First-principles data

formula; case; theory; mean bond length from Ba to the ligand's OH [Å]; d_avg(Ba–OH₂) [Å]; number of hydrogen bonds accepted from the solute by outer-shell water molecules; number of solute–outer water hydrogen bonds with the solute as acceptor
[Ba(HO₂)(H₂O)₈]+ in aqueous media; "capped square antiprismatic, singlet, ligand bound by 1 OH, protonated at coordinated O; ligand, in any protonation state: peroxide"; B3LYP-D4/C-PCM with 12 explicit outer waters; 2.830; 2.892; 14; 8